Simulation summary

wurtzite-type Al<sub>0.67</sub>Sc<sub>0.33</sub>N(0001) capacitor with Ti-terminated TiN(111) electrodes at zero bias, 8 cation planes thick, ordered alloy with zigzag chains of the rarer cation, rock-salt TiN strained to fit the film, abrupt single-domain model, polarized from bottom to top, with one N vacancy in the layer of cation plane 3 from the bottom, one per 55 Å², neutral cell; LDA on r2SCAN+rVV10 geometries (remark: not checked against measurements; the electrode is strained by up to 5.6%); vacancy formation energy (relative to N2 at 0 K, uncorrected): 4.87 eV